Computed values

According to PBE0-D3(BJ), the gas-phase reaction PdMe2(cod) → PdMe2 + cod (cod: 1,5-cyclooctadiene) has a shortest Pd-C distance to the leaving ligand in the reactant of 2.259 Å, a longest Pd-C distance to the leaving ligand in the reactant of 2.299 Å, a total Wiberg-Mayer bond order to the leaving ligand of 0.92, a Bader charge on the leaving ligand in the reactant of 0.10 e and an electronic dissociation energy to unrelaxed fragments of 206 kJ/mol.